Computed values

Compound & Case & Functional & Remark & Result \\
\hline
α-cristobalite SiO$_{2}$(101) surface with 4.9 single silanol groups per nm² & band of the antisymmetric N-C stretch of CH3 bonded to N (mixed with the rock of CH3 bonded to N; the lower in wavenumber of 2 such; one mode per cell) at the reacting site after the step O-HfCl3* + Me2NNH2 → O-HfCl2(NHNMe2)* + HCl (earlier: HfCl4 binds at O-H and loses Cl as HCl), 1.6 nm² surface cell & PBEsol & not checked against measurements; the product may have lower forms; rough, from few k-points & in-plane IR intensity per cell (x + y) 3.2 km/mol \\
H-terminated Si(100)-(2×1) (one H per dimer atom) & band of the C-H stretch of CH bonded to two C and Ru (5 modes per cell) at the reacting site after the step Si-H* + RuCp2 → Si-Ru(C5H5)* + CpH, 1.2 nm² surface cell & PBEsol & not checked against measurements; the product may have lower forms & surface-normal component of the infrared intensity per cell 0.6 km/mol \\
hydroxylated α-Al2O3(0001), with 15.3 bridging OH per nm² & band of the O-H stretch of hydrogen-bonded OH bonded to two Al (one mode per cell) at the reacting site before the step O-H* + MoF6 → O-MoF5* + HF, 1.4 nm² cell & PBEsol & not checked against measurements & surface-normal component of the infrared intensity per cell 0.2 km/mol \\
β-Si$_{3}$N$_{4}$(0001) with no adsorbed species & band of the C-C stretch of CH3 bonded to C (mixed with the N-C stretch of CH2 bonded to C and N; the 3rd highest in wavenumber of 3 such; one mode per cell) at the reacting site after the step Hf(NEtMe)4 → Hf(NEtMe)3* + NEtMe*, 1.5 nm² surface cell & PBEsol & not checked against measurements; the product may have lower forms; rough, from few k-points & in-plane IR intensity per cell (x + y) 69 km/mol \\